Calculated properties

SnHfSi₂O₇ (C2)
functional: optB88-vdW
remark: doubtful
hole effective mass m_h* harmonically averaged over directions: 1.808 m₀

BeCdHgSe₃ (Cm)
functional: r²SCAN
hole effective mass m_h* harmonically averaged over directions: 0.247 m₀

ErSBr (Pmmn)
functional: r2SCAN-L
hole effective mass m_h* harmonically averaged over directions: 0.499 m₀
largest atomic spin magnetic moment: 2.841 μ_B

Sb₂OSe₂ (C2/m)
functional: HLE16
remark: doubtful
hole effective mass m_h* harmonically averaged over directions: 1.032 m₀

CsK2P (Fm-3m)
functional: PBEsol
remark: doubtful
hole effective mass m_h* harmonically averaged over directions: 0.825 m₀

LiAgSO4 (I-4)
functional: PBEsol+D3
remark: doubtful
hole effective mass m_h* harmonically averaged over directions: 6.088 m₀

MgAg₂SiTe₄ (I4̄2m)
functional: PBEsol
hole effective mass m_h* harmonically averaged over directions: 0.197 m₀
Voigt–Reuss–Hill shear modulus: 13.90 GPa
Hill Young's modulus E_H: 37.90 GPa
c11: 58.93 GPa
c12: 41.65 GPa

lanthanum scandium oxide (P6̄m2)
functional: WC
hole effective mass m_h* harmonically averaged over directions: 1.518 m₀